| Formula | Space group | Case | Method | Remark | Result |
|---|---|---|---|---|---|
| β-Si3N4(0001) (NH2: 6.0 nm⁻², NH: 6.0 nm⁻²) | - | band of the antisymmetric N-H stretch of weakly hydrogen-bonded NH2 bonded to Si (one mode per cell) at the reacting site after the step N-H* + SiH3(NiPr2) → N-SiH3* + HNiPr2, A_cell = 1.5 nm² | GGA-PBEsol | such values missed their lab check in r2SCAN+rVV10; the product may have lower forms | harmonic vibrational frequency 3508 1/cm |
| hydroxylated MgO(111), with 13.1 bridging OH per nm² | - | band of the rock of CH3 bonded to Si (the 2nd highest in wavenumber of 3 such; 2 modes per cell) at the reacting site after the step O-H* + SiMe3(NMe2) → O-SiMe3* + HNMe2, 0.9 nm² cell | rev-vdW-DF2 | such values missed their lab check in r2SCAN+rVV10; the product may have lower forms | ω_harm (intensity-weighted mean) 748 1/cm |
| hydroxylated α-Al2O3(0001), with 15.3 bridging OH per nm² | - | band of the skeletal bend at Mo bonded to five F and O (one mode per cell) at the reacting site before the step O-MoF5* + H2O → O-MoF4(OH)* + HF (earlier: MoF6 binds at O-H and loses F as HF), 1.4 nm² cell | r2SCAN+rVV10 | such values missed their lab check in r2SCAN+rVV10; less sure, as it couples to atoms that were held | harmonic vibrational frequency 316 1/cm; harmonic wavenumber after deuteration (H → D) 314 1/cm |
| (10-10) face of AlN whose topmost Al atoms each carry one NH2 and whose topmost N atoms each carry one H | - | band of the torsion of CH3 bonded to N (mixed with the torsion of CH3 bonded to C; one mode per cell) at the reacting site after the step N-H* + Hf(NEtMe)4 → N-Hf(NEtMe)3* + HNEtMe, A_cell = 0.9 nm² | r2SCAN+rVV10 | noisy force constants; the product may have lower forms; less sure, as it couples to atoms that were held | harmonic vibrational frequency 309 1/cm; harmonic wavenumber after deuteration (H → D) 248 1/cm |
| gaseous MoCl2I⁻ | - | quintet, anion of: dichloroiodomolybdenum | ωB97X-D3(BJ) | - | harm. freq. (mode 1/6, ascending) 22 1/cm; harm. freq. (mode 2/6, ascending) 74 1/cm; harm. freq. (mode 3/6, ascending) 84 1/cm; harm. freq. (mode 4/6, ascending) 217 1/cm; harm. freq. (mode 5/6, ascending) 304 1/cm; harm. freq. (mode 6/6, ascending) 334 1/cm |
| monoclinic hafnium oxide | P21/c | N_i, charge +3, C1 symmetry, local vibrational mode: the 2nd highest of 3, mainly a stretch of O-N | HSE06 at r2SCAN's lattice | its lab check passed, but had no case like this | harmonic frequency 1330 1/cm |
| monoclinic zirconia | - | O_i, charge +2, C1 symmetry, local vibrational mode: the only one | r²SCAN | its lab check passed, but had no case like this; may lie within the host's longitudinal optical band | harmonic frequency 840 1/cm; harmonic wavenumber after ¹⁶O → ¹⁸O isotopic substitution of the defect's oxygen 817 1/cm |
| gaseous NbCl2 | - | name: niobium dichloride | ωB97X-D3(BJ) | - | harm. freq. (mode 1/3, ascending) 40 1/cm; harm. freq. (mode 2/3, ascending) 368 1/cm; harm. freq. (mode 3/3, ascending) 430 1/cm |
| diamond cubic silicon | - | B_i, charge +1, C3v symmetry, local vibrational mode: the only one | r²SCAN | - | harmonic frequency 725 1/cm; harmonic wavenumber for a supercell of 64 lattice sites with single-k-point sampling 732 1/cm; ω_harm (defect B: ¹¹B → ¹⁰B) 755 1/cm; harmonic wavenumber for ²⁸Si → ³⁰Si substitution at a site 2.02 Å from the B atom of the defect 723 1/cm |
| amorphous SiO2 with 4.1 OH per nm² | - | band of the Si-O stretch of OH bonded to Si (mixed with the motion of the slab's own bonds; one mode per cell) at the reacting site before the step O-H* + SiMe3(OEt) → O-SiMe3* + EtOH, 1.5 nm² cell | r2SCAN+rVV10 | such values missed their lab check in r2SCAN+rVV10; one small patch, and a learned potential made the glass; less sure, as it couples to atoms that were held | harmonic vibrational frequency 924 1/cm; harmonic wavenumber after deuteration (H → D) 907 1/cm |
| gaseous SiS2⁺ | - | doublet, cation of: silicon disulfide | ωB97X-D3(BJ) | - | harm. freq. (mode 1/4, ascending) 130 1/cm; harm. freq. (mode 2/4, ascending) 163 1/cm; harm. freq. (mode 3/4, ascending) 422 1/cm; harm. freq. (mode 4/4, ascending) 631 1/cm |
| GaN(10-10), with one OH on each top Ga and one H on each top N | - | band of the O-H stretch of weakly hydrogen-bonded OH bonded to Ga (6 modes per cell), 1.0 nm² cell | r2SCAN+rVV10 | - | ω_harm (intensity-weighted mean) 3707 1/cm; harmonic wavenumber after deuteration (H → D) 2699 1/cm |
| diamond (carbon) | - | H_i-C_i, charge +1, Cs symmetry, local vibrational mode: the highest of 6 found about its light atoms, mainly a stretch of C-H | HSE06 at r2SCAN's lattice | - | harmonic frequency 3823 1/cm |
| otherwise H-covered Ge(110) | - | band of the bend of GeH bonded to three Ge (6 modes per cell) at the reacting site after the step Si2H6(g) → Si2H5* + H* (at two bonded surface atoms (bare Ge and bare Ge)), 1.4 nm² cell | rev-vdW-DF2 | the product may have lower forms | ω_harm (intensity-weighted mean) 543 1/cm |
| InGaZnO4 (IGZO) | P2/m | O_i, Ga and Zn ordered in rows, charge 0, C1 but nearly Cs symmetry, local vibrational mode: the only one, mainly a stretch of O-O | RPBE at r2SCAN's lattice | its lab check passed, but had no case like this | harmonic frequency 957 1/cm |
| 2H-molybdenum disulfide | - | H_i-Cl_S, 2H polytype, at the measured lattice, charge 0, Cs symmetry, local vibrational mode: the 3rd highest of 5, a bend or wag of H across its bonds to Mo and Cl | RPBE | - | harmonic frequency 595 1/cm |
| zinc-blende cadmium telluride | F-43m | H_i-As_Te, charge 0, C3v symmetry, local vibrational mode: the highest of 3, mainly a stretch of As-H | r²SCAN | - | harmonic frequency 2067 1/cm; harmonic wavenumber for a supercell of 64 lattice sites with single-k-point sampling 2078 1/cm; harmonic frequency with the defect's H replaced by D 1470 1/cm |
| otherwise H-covered Si0.5Ge0.5(001)-2×1 | - | band of the symmetric Si-H stretch of SiH3 bonded to Si (2 modes per cell) at the reacting site after the step Si2H6(g) → SiH3* + SiH3* (at the two atoms of one dimer (bare Si and bare Si)), 2.5 nm² cell | GGA-PBEsol | the product may have lower forms | ω_harm (intensity-weighted mean) 2123 1/cm |
| gaseous GaH2F | - | name: fluorodihydridogallium | ωB97X-D3(BJ) | - | harm. freq. (mode 1/6, ascending) 528 1/cm; harm. freq. (mode 2/6, ascending) 645 1/cm; harm. freq. (mode 3/6, ascending) 667 1/cm; harm. freq. (mode 4/6, ascending) 748 1/cm; harm. freq. (mode 5/6, ascending) 2059 1/cm; harm. freq. (mode 6/6, ascending) 2062 1/cm |
| fluorinated bixbyite In2O3(111), with 10.1 F per nm² | - | band of the In-F stretch of F bonded to two In (4 modes per cell), 1.8 nm² cell | GGA-PBEsol | such values missed their lab check in r2SCAN+rVV10; one of several forms of this termination; noisy force constants; less sure, as it couples to atoms that were held | ω_harm (intensity-weighted mean) 420 1/cm |
| alpha-SnO | P4/nmm | Y on Sn's site next to interstitial H, charge 0, C4v symmetry, local vibrational mode: the 2nd highest of 2, a bend or wag of H across its bond to Y, 2-fold degenerate | r²SCAN | - | harmonic frequency 606 1/cm; harmonic frequency from the reduced set of displacements used to compare functionals 610 1/cm |
| 2H-WS2 | P63/mmc | interstitial H, 2H polytype, at the measured lattice, charge 0, Cs symmetry, local vibrational mode: the 2nd highest of 4, a bend or wag of H across its bond to S | RPBE | - | harmonic frequency 607 1/cm |